Simulation summary

NbMo6S8 (space group P1) by PBEsol -> volume 17.9 Å³/atom
CoW3N6 (space group Cm, no. 8), neutral missing N atom, N-rich chemical potentials by r2SCAN -> formation energy 0.18 eV